a parallel bilayer of MoSi2N4 sliding from AbBcBbA BcCaCcB to AbBcBbA CaAbAaC stacking, under a vertical pressure of 8 GPa, sites lettered from the bottom, anions in capitals by optB86b-vdW (remark: not checked against measurements) → energy of a shear domain wall (Frenkel-Kontorova model) 2.733 eV/nm, energy of a tensile domain wall (Frenkel-Kontorova model) 4.582 eV/nm, width of a tensile domain wall (Frenkel-Kontorova model) 6.71 nm